The (110) facet of GeO4Si (I41md) (slab thickness = 6.5 Å) was studied in PBEsol, where its valence band maximum below the vacuum level equals 8.52 eV. Within SCAN, a sheet of Mo2SeS3 is found to have a valence band maximum below the vacuum level of 5.98 eV.